amorphous InGaZnO4, O atom (bonded to 1 In and 2 Ga at 1.86 to 2.21 Å), defect-free, quenched sample 1
functional: LAK on r²SCAN geometries
remark: such values missed their lab check; a learned potential made the glass
¹⁷O quadrupolar coupling constant C_Q: 4.59 MHz